Relaxed structures from a DFT study of SiH2I2 adsorbed on Co/Si-terminated CoSi(100) precovered with 5.1 I per nm²

They can include metastable forms and reference structures, such as a clean host or a free molecule. Learned potentials proposed many of the starting structures, and made any amorphous part.

A slab (Co48H2I8Si49), relaxed in rev-vdW-DF2 with the first 48 atoms held:
107
Lattice="12.4992 0 0 -3.1248 9.3744 0 0 0 27.5" pbc="T T F"
Co 0 2.219 6
Co 6.25 2.219 6
Co 3.125 5.344 6
Co 9.374 5.344 6
Co 0 8.469 6
Co 6.25 8.469 6
Si 0.983 0 6.055
Si 7.232 0 6.055
Si 4.107 3.125 6.055
Si 10.357 3.125 6.055
Si 0.983 6.25 6.055
Si 7.232 6.25 6.055
Si 4.687 0.58 6.874
Si 10.937 0.58 6.874
Co 2.468 1.562 6.929
Co 8.718 1.562 6.929
Si 1.562 3.704 6.874
Si 7.812 3.704 6.874
Co -0.657 4.687 6.929
Co 5.593 4.687 6.929
Si -1.562 6.829 6.874
Si 4.687 6.829 6.874
Co 2.468 7.812 6.929
Co 8.718 7.812 6.929
Co 4.687 2.468 8.21
Co 10.937 2.468 8.21
Co 1.562 5.593 8.21
Co 7.812 5.593 8.21
Co -1.562 8.718 8.21
Co 4.687 8.718 8.21
Si 0.58 1.562 8.264
Si 6.829 1.562 8.264
Si 3.704 4.687 8.264
Si 9.954 4.687 8.264
Si 0.58 7.812 8.264
Si 6.829 7.812 8.264
Co 5.344 0 9.138
Co 11.594 0 9.138
Si 3.125 0.983 9.084
Si 9.374 0.983 9.084
Co 2.219 3.125 9.138
Co 8.469 3.125 9.138
Si 0 4.107 9.084
Si 6.25 4.107 9.084
Co -0.906 6.25 9.138
Co 5.344 6.25 9.138
Si 3.125 7.232 9.084
Si 9.374 7.232 9.084
Co 0.016 2.219 10.416
Co 6.266 2.218 10.416
Co 3.141 5.344 10.416
Co 9.39 5.344 10.416
Co 0.016 8.468 10.416
Co 6.263 8.468 10.418
Si 4.113 3.117 10.485
Si 10.363 3.117 10.483
Si 0.988 6.242 10.484
Si 7.236 6.242 10.485
Si -2.138 9.367 10.484
Si 4.112 9.366 10.488
Si 4.701 0.554 11.323
Si 10.949 0.554 11.323
Co 2.486 1.534 11.331
Co 8.735 1.534 11.33
Si 1.576 3.679 11.322
Si 7.825 3.68 11.32
Co -0.638 4.658 11.33
Co 5.61 4.657 11.334
Si -1.549 6.804 11.321
Si 4.701 6.805 11.325
Co 2.486 7.783 11.332
Co 8.734 7.783 11.333
Co 4.726 2.485 12.586
Co 10.978 2.49 12.585
Co 1.601 5.612 12.585
Co 7.849 5.612 12.586
Co -1.526 8.737 12.585
Co 4.726 8.741 12.595
Si 0.568 1.518 12.788
Si 6.817 1.516 12.799
Si 3.692 4.641 12.789
Si 9.941 4.644 12.785
Si 0.564 7.766 12.785
Si 6.817 7.766 12.793
Si 3.241 0.918 13.539
Si 9.495 0.925 13.538
Co 2.208 3.019 13.467
Co 8.465 3.016 13.461
Si 0.12 4.043 13.54
Si 6.372 4.038 13.539
Co -0.915 6.141 13.465
Co 5.33 6.147 13.469
Si 3.242 7.167 13.54
Si 9.494 7.166 13.541
Co 2.203 9.266 13.469
Co 8.455 9.273 13.467
I 2.475 2.096 15.872
I 8.776 2.212 15.886
I -0.638 5.23 15.87
I 5.594 5.157 15.858
I 2.403 8.323 15.874
I 8.764 8.325 15.863
H 5.635 8.315 17.02
Si 5.27 8.665 18.415
H 7.371 0.361 18.507
I 10.428 0.087 19.546
I 4.358 6.651 19.494

A slab (Co48H2I8Si49), relaxed in rev-vdW-DF2 with the first 48 atoms held:
107
Lattice="12.4992 0 0 -3.1248 9.3744 0 0 0 27.5" pbc="T T F"
Co 0 2.219 6
Co 6.25 2.219 6
Co 3.125 5.344 6
Co 9.374 5.344 6
Co 0 8.469 6
Co 6.25 8.469 6
Si 0.983 0 6.055
Si 7.232 0 6.055
Si 4.107 3.125 6.055
Si 10.357 3.125 6.055
Si 0.983 6.25 6.055
Si 7.232 6.25 6.055
Si 4.687 0.58 6.874
Si 10.937 0.58 6.874
Co 2.468 1.562 6.929
Co 8.718 1.562 6.929
Si 1.562 3.704 6.874
Si 7.812 3.704 6.874
Co -0.657 4.687 6.929
Co 5.593 4.687 6.929
Si -1.562 6.829 6.874
Si 4.687 6.829 6.874
Co 2.468 7.812 6.929
Co 8.718 7.812 6.929
Co 4.687 2.468 8.21
Co 10.937 2.468 8.21
Co 1.562 5.593 8.21
Co 7.812 5.593 8.21
Co -1.562 8.718 8.21
Co 4.687 8.718 8.21
Si 0.58 1.562 8.264
Si 6.829 1.562 8.264
Si 3.704 4.687 8.264
Si 9.954 4.687 8.264
Si 0.58 7.812 8.264
Si 6.829 7.812 8.264
Co 5.344 0 9.138
Co 11.594 0 9.138
Si 3.125 0.983 9.084
Si 9.374 0.983 9.084
Co 2.219 3.125 9.138
Co 8.469 3.125 9.138
Si 0 4.107 9.084
Si 6.25 4.107 9.084
Co -0.906 6.25 9.138
Co 5.344 6.25 9.138
Si 3.125 7.232 9.084
Si 9.374 7.232 9.084
Co 0.024 2.22 10.42
Co 6.243 2.201 10.449
Co 3.144 5.339 10.427
Co 9.393 5.344 10.396
Co 0.024 8.486 10.428
Co 6.253 8.464 10.408
Si 0.99 0.012 10.469
Si 4.103 3.095 10.531
Si 10.374 3.119 10.466
Si 7.232 6.245 10.456
Si 0.996 6.266 10.482
Si 4.102 9.371 10.501
Si 10.937 0.556 11.311
Co 8.743 1.553 11.312
Si 1.569 3.676 11.318
Si 7.834 3.681 11.285
Co 5.613 4.64 11.342
Co -0.658 4.69 11.322
Si -1.549 6.803 11.289
Si 4.712 6.799 11.303
Co 8.702 7.805 11.287
Si 4.684 0.572 11.381
Co 2.495 1.525 11.382
Co 2.465 7.826 11.393
Co 7.869 5.604 12.537
Co -1.582 8.665 12.544
Co 10.986 2.466 12.568
Co 1.58 5.596 12.566
Co 4.716 8.708 12.606
Co 4.719 2.439 12.743
Si 0.562 1.493 12.806
Si 6.915 1.493 12.816
Si 3.69 4.641 12.797
Si 9.976 4.649 12.75
Si 0.559 7.8 12.835
Si 6.813 7.752 12.781
Si 9.396 7.161 13.422
Si 9.431 0.918 13.514
Co 2.187 3.015 13.463
Co 8.527 3.05 13.461
Si 0.072 4.041 13.509
Si 6.432 4.038 13.476
Co 5.377 6.086 13.466
Si 3.265 7.1 13.493
Co 8.436 9.241 13.479
Co 5.279 0.004 13.648
Co -0.912 6.118 13.556
Si 2.989 0.799 13.715
H -0.464 6.793 14.86
I 5.281 2.07 15.383
Si -1.882 5.845 15.55
H 9.437 6.792 15.721
I 1.432 3.633 15.835
I 2.365 7.776 15.792
I 10.648 0.078 15.853
I 9.151 3.638 15.879
I 5.665 5.801 15.946
I 2.14 0.012 16.103
I -0.957 5.838 17.878

A slab (Co48H2I8Si49), relaxed in rev-vdW-DF2 with the first 48 atoms held:
107
Lattice="12.4992 0 0 -3.1248 9.3744 0 0 0 27.5" pbc="T T F"
Co 0 2.219 6
Co 6.25 2.219 6
Co 3.125 5.344 6
Co 9.374 5.344 6
Co 0 8.469 6
Co 6.25 8.469 6
Si 0.983 0 6.055
Si 7.232 0 6.055
Si 4.107 3.125 6.055
Si 10.357 3.125 6.055
Si 0.983 6.25 6.055
Si 7.232 6.25 6.055
Si 4.687 0.58 6.874
Si 10.937 0.58 6.874
Co 2.468 1.562 6.929
Co 8.718 1.562 6.929
Si 1.562 3.704 6.874
Si 7.812 3.704 6.874
Co -0.657 4.687 6.929
Co 5.593 4.687 6.929
Si -1.562 6.829 6.874
Si 4.687 6.829 6.874
Co 2.468 7.812 6.929
Co 8.718 7.812 6.929
Co 4.687 2.468 8.21
Co 10.937 2.468 8.21
Co 1.562 5.593 8.21
Co 7.812 5.593 8.21
Co -1.562 8.718 8.21
Co 4.687 8.718 8.21
Si 0.58 1.562 8.264
Si 6.829 1.562 8.264
Si 3.704 4.687 8.264
Si 9.954 4.687 8.264
Si 0.58 7.812 8.264
Si 6.829 7.812 8.264
Co 5.344 0 9.138
Co 11.594 0 9.138
Si 3.125 0.983 9.084
Si 9.374 0.983 9.084
Co 2.219 3.125 9.138
Co 8.469 3.125 9.138
Si 0 4.107 9.084
Si 6.25 4.107 9.084
Co -0.906 6.25 9.138
Co 5.344 6.25 9.138
Si 3.125 7.232 9.084
Si 9.374 7.232 9.084
Co 0.016 2.219 10.416
Co 6.265 2.219 10.417
Co 3.14 5.343 10.416
Co 9.39 5.343 10.417
Co 0.016 8.468 10.417
Co 6.265 8.468 10.416
Si 4.113 3.117 10.485
Si 10.363 3.118 10.484
Si 0.987 6.242 10.486
Si 7.237 6.242 10.485
Si -2.137 9.366 10.485
Si 4.112 9.367 10.485
Si 4.701 0.554 11.323
Si 10.949 0.555 11.32
Co 2.487 1.532 11.332
Co 8.734 1.535 11.33
Si 1.577 3.679 11.322
Si 7.825 3.679 11.323
Co -0.639 4.657 11.334
Co 5.61 4.658 11.332
Si -1.549 6.804 11.323
Si 4.7 6.804 11.322
Co 2.485 7.784 11.331
Co 8.735 7.783 11.331
Co 4.726 2.487 12.588
Co 10.975 2.487 12.585
Co 1.6 5.612 12.587
Co 7.85 5.612 12.587
Co -1.524 8.739 12.589
Co 4.726 8.738 12.587
Si 0.567 1.517 12.79
Si 6.817 1.517 12.791
Si 3.692 4.641 12.79
Si 9.941 4.642 12.789
Si 0.567 7.768 12.792
Si 6.816 7.765 12.787
Si 3.245 0.916 13.542
Si 9.491 0.919 13.535
Co 2.212 3.016 13.464
Co 8.457 3.017 13.47
Si 0.122 4.038 13.541
Si 6.368 4.043 13.54
Co -0.919 6.148 13.465
Co 5.331 6.144 13.467
Si 3.243 7.167 13.536
Si 9.493 7.169 13.539
Co 2.209 9.266 13.469
Co 8.454 9.27 13.464
I 2.473 2.095 15.871
I 8.738 2.117 15.881
I -0.625 5.179 15.853
I 5.614 5.232 15.873
I 2.504 8.371 15.881
I 8.703 8.362 15.865
I -0.573 8.087 18.775
I 8.933 5.331 18.899
H 8.784 8.521 19.441
Si 9.774 7.464 19.777
H 9.959 7.326 21.244

A slab (Co48H2I8Si49), relaxed in rev-vdW-DF2 with the first 48 atoms held:
107
Lattice="12.4992 0 0 -3.1248 9.3744 0 0 0 27.5" pbc="T T F"
Co 0 2.219 6
Co 6.25 2.219 6
Co 3.125 5.344 6
Co 9.374 5.344 6
Co 0 8.469 6
Co 6.25 8.469 6
Si 0.983 0 6.055
Si 7.232 0 6.055
Si 4.107 3.125 6.055
Si 10.357 3.125 6.055
Si 0.983 6.25 6.055
Si 7.232 6.25 6.055
Si 4.687 0.58 6.874
Si 10.937 0.58 6.874
Co 2.468 1.562 6.929
Co 8.718 1.562 6.929
Si 1.562 3.704 6.874
Si 7.812 3.704 6.874
Co -0.657 4.687 6.929
Co 5.593 4.687 6.929
Si -1.562 6.829 6.874
Si 4.687 6.829 6.874
Co 2.468 7.812 6.929
Co 8.718 7.812 6.929
Co 4.687 2.468 8.21
Co 10.937 2.468 8.21
Co 1.562 5.593 8.21
Co 7.812 5.593 8.21
Co -1.562 8.718 8.21
Co 4.687 8.718 8.21
Si 0.58 1.562 8.264
Si 6.829 1.562 8.264
Si 3.704 4.687 8.264
Si 9.954 4.687 8.264
Si 0.58 7.812 8.264
Si 6.829 7.812 8.264
Co 5.344 0 9.138
Co 11.594 0 9.138
Si 3.125 0.983 9.084
Si 9.374 0.983 9.084
Co 2.219 3.125 9.138
Co 8.469 3.125 9.138
Si 0 4.107 9.084
Si 6.25 4.107 9.084
Co -0.906 6.25 9.138
Co 5.344 6.25 9.138
Si 3.125 7.232 9.084
Si 9.374 7.232 9.084
Co 0.024 2.221 10.401
Co 6.267 2.217 10.425
Co 9.381 5.336 10.411
Co 3.147 5.358 10.429
Co 0.015 8.467 10.42
Co 6.247 8.451 10.447
Si 0.994 0.005 10.481
Si 4.118 3.139 10.486
Si 10.363 3.115 10.461
Si 7.232 6.242 10.497
Si 0.986 6.258 10.464
Si 4.107 9.359 10.512
Si 4.679 0.554 11.318
Si 10.971 0.556 11.29
Co 8.74 1.524 11.337
Co 2.452 1.574 11.338
Si 1.575 3.682 11.294
Si 7.838 3.675 11.303
Co -0.665 4.673 11.295
Si -1.564 6.802 11.314
Co 2.487 7.791 11.343
Co 8.743 7.798 11.315
Co 5.591 4.704 11.395
Si 4.689 6.832 11.357
Co 4.703 2.46 12.57
Co 11.006 2.466 12.551
Co 1.552 5.559 12.553
Co 7.836 5.577 12.61
Co -1.533 8.711 12.583
Co 4.718 8.716 12.716
Si 6.806 1.517 12.79
Si 9.94 4.621 12.786
Si 3.696 4.68 12.804
Si 0.549 7.743 12.792
Si 6.896 7.732 12.793
Si 0.625 1.521 12.894
Si 0.042 4.007 13.423
Si 3.162 0.925 13.52
Si 9.544 0.914 13.466
Co 8.498 2.961 13.475
Si 6.382 3.969 13.492
Co -0.926 6.098 13.482
Si 3.041 7.097 13.532
Si 9.425 7.15 13.527
Co 2.173 9.246 13.479
Co 8.492 9.265 13.474
Co 2.253 3.053 13.59
Co 5.26 6.262 13.653
H 3.116 3.24 14.83
I 5.176 8.301 15.386
Si 1.519 3.564 15.682
H -0.002 3.595 15.779
I 5.496 4.658 15.81
I -1.882 6.338 15.834
I 4.477 0.295 15.852
I 11.966 0.351 15.919
I 8.76 2.691 15.949
I 1.976 5.986 16.367
I 2.116 2.474 17.857

A slab (Co48H2I8Si49), relaxed in rev-vdW-DF2 with the first 48 atoms held:
107
Lattice="12.4992 0 0 -3.1248 9.3744 0 0 0 27.5" pbc="T T F"
Co 0 2.219 6
Co 6.25 2.219 6
Co 3.125 5.344 6
Co 9.374 5.344 6
Co 0 8.469 6
Co 6.25 8.469 6
Si 0.983 0 6.055
Si 7.232 0 6.055
Si 4.107 3.125 6.055
Si 10.357 3.125 6.055
Si 0.983 6.25 6.055
Si 7.232 6.25 6.055
Si 4.687 0.58 6.874
Si 10.937 0.58 6.874
Co 2.468 1.562 6.929
Co 8.718 1.562 6.929
Si 1.562 3.704 6.874
Si 7.812 3.704 6.874
Co -0.657 4.687 6.929
Co 5.593 4.687 6.929
Si -1.562 6.829 6.874
Si 4.687 6.829 6.874
Co 2.468 7.812 6.929
Co 8.718 7.812 6.929
Co 4.687 2.468 8.21
Co 10.937 2.468 8.21
Co 1.562 5.593 8.21
Co 7.812 5.593 8.21
Co -1.562 8.718 8.21
Co 4.687 8.718 8.21
Si 0.58 1.562 8.264
Si 6.829 1.562 8.264
Si 3.704 4.687 8.264
Si 9.954 4.687 8.264
Si 0.58 7.812 8.264
Si 6.829 7.812 8.264
Co 5.344 0 9.138
Co 11.594 0 9.138
Si 3.125 0.983 9.084
Si 9.374 0.983 9.084
Co 2.219 3.125 9.138
Co 8.469 3.125 9.138
Si 0 4.107 9.084
Si 6.25 4.107 9.084
Co -0.906 6.25 9.138
Co 5.344 6.25 9.138
Si 3.125 7.232 9.084
Si 9.374 7.232 9.084
Co 0.016 2.219 10.416
Co 6.265 2.219 10.416
Co 3.139 5.343 10.418
Co 9.39 5.343 10.416
Co 0.016 8.468 10.416
Co 6.265 8.468 10.417
Si 4.112 3.118 10.485
Si 10.363 3.117 10.484
Si 0.987 6.241 10.487
Si 7.237 6.242 10.484
Si -2.137 9.367 10.484
Si 4.113 9.366 10.484
Si 4.701 0.555 11.32
Si 10.95 0.554 11.322
Co 2.485 1.533 11.332
Co 8.736 1.533 11.331
Si 1.576 3.68 11.324
Si 7.826 3.68 11.321
Co -0.638 4.657 11.333
Co 5.609 4.659 11.332
Si -1.549 6.804 11.322
Si 4.699 6.804 11.325
Co 2.486 7.783 11.331
Co 8.735 7.783 11.331
Co 4.724 2.488 12.587
Co 10.975 2.487 12.586
Co 1.601 5.614 12.592
Co 7.85 5.613 12.586
Co -1.524 8.736 12.585
Co 4.727 8.738 12.587
Si 0.567 1.518 12.789
Si 6.816 1.517 12.787
Si 3.692 4.643 12.795
Si 9.94 4.641 12.787
Si 0.567 7.766 12.791
Si 6.817 7.767 12.79
Si 3.243 0.914 13.535
Si 9.494 0.918 13.541
Co 2.206 3.021 13.469
Co 8.457 3.018 13.465
Si 0.118 4.043 13.545
Si 6.368 4.04 13.531
Co -0.92 6.144 13.466
Co 5.332 6.144 13.472
Si 3.244 7.173 13.541
Si 9.492 7.168 13.54
Co 2.211 9.266 13.462
Co 8.458 9.268 13.467
I 2.486 2.059 15.861
I 8.735 2.104 15.87
I -0.667 5.219 15.867
I 5.671 5.237 15.877
I 2.481 8.435 15.884
I 8.741 8.356 15.873
H 2.434 5.15 17.075
Si 2.817 5.514 18.463
H 3.846 6.585 18.521
I 3.739 3.514 19.555
I 0.804 6.337 19.61

A slab (Co48I6Si48), relaxed in rev-vdW-DF2 with the first 48 atoms held:
102
Lattice="12.4992 0 0 -3.1248 9.3744 0 0 0 27.5" pbc="T T F"
Co 0 2.219 6
Co 6.25 2.219 6
Co 3.125 5.344 6
Co 9.374 5.344 6
Co 0 8.469 6
Co 6.25 8.469 6
Si 0.983 0 6.055
Si 7.232 0 6.055
Si 4.107 3.125 6.055
Si 10.357 3.125 6.055
Si 0.983 6.25 6.055
Si 7.232 6.25 6.055
Si 4.687 0.58 6.874
Si 10.937 0.58 6.874
Co 2.468 1.562 6.929
Co 8.718 1.562 6.929
Si 1.562 3.704 6.874
Si 7.812 3.704 6.874
Co -0.657 4.687 6.929
Co 5.593 4.687 6.929
Si -1.562 6.829 6.874
Si 4.687 6.829 6.874
Co 2.468 7.812 6.929
Co 8.718 7.812 6.929
Co 4.687 2.468 8.21
Co 10.937 2.468 8.21
Co 1.562 5.593 8.21
Co 7.812 5.593 8.21
Co -1.562 8.718 8.21
Co 4.687 8.718 8.21
Si 0.58 1.562 8.264
Si 6.829 1.562 8.264
Si 3.704 4.687 8.264
Si 9.954 4.687 8.264
Si 0.58 7.812 8.264
Si 6.829 7.812 8.264
Co 5.344 0 9.138
Co 11.594 0 9.138
Si 3.125 0.983 9.084
Si 9.374 0.983 9.084
Co 2.219 3.125 9.138
Co 8.469 3.125 9.138
Si 0 4.107 9.084
Si 6.25 4.107 9.084
Co -0.906 6.25 9.138
Co 5.344 6.25 9.138
Si 3.125 7.232 9.084
Si 9.374 7.232 9.084
Co 0.015 2.218 10.416
Co 6.265 2.218 10.416
Co 3.14 5.343 10.416
Co 9.39 5.343 10.416
Co 0.015 8.468 10.416
Co 6.265 8.468 10.416
Si 4.113 3.117 10.485
Si 10.362 3.117 10.485
Si 0.988 6.242 10.485
Si 7.237 6.242 10.485
Si -2.137 9.367 10.485
Si 4.113 9.367 10.485
Si 4.7 0.554 11.322
Si 10.95 0.555 11.322
Co 2.486 1.533 11.332
Co 8.735 1.534 11.332
Si 1.575 3.679 11.322
Si 7.825 3.679 11.322
Co -0.639 4.658 11.332
Co 5.61 4.658 11.332
Si -1.549 6.804 11.322
Si 4.7 6.804 11.322
Co 2.486 7.783 11.331
Co 8.735 7.783 11.332
Co 4.725 2.488 12.587
Co 10.975 2.488 12.587
Co 1.6 5.613 12.587
Co 7.85 5.613 12.586
Co -1.524 8.737 12.587
Co 4.725 8.738 12.587
Si 0.567 1.517 12.789
Si 6.816 1.517 12.789
Si 3.691 4.642 12.789
Si 9.941 4.642 12.789
Si 0.566 7.766 12.789
Si 6.816 7.766 12.789
Si 3.244 0.918 13.54
Si 9.493 0.918 13.539
Co 2.207 3.018 13.467
Co 8.457 3.018 13.467
Si 0.119 4.043 13.54
Si 6.369 4.043 13.54
Co -0.918 6.143 13.467
Co 5.332 6.143 13.466
Si 3.244 7.168 13.539
Si 9.493 7.168 13.54
Co 2.207 9.268 13.467
Co 8.457 9.268 13.467
I 2.485 2.101 15.871
I 8.736 2.103 15.871
I -0.638 5.228 15.871
I 5.61 5.226 15.871
I 2.487 8.353 15.871
I 8.735 8.351 15.871
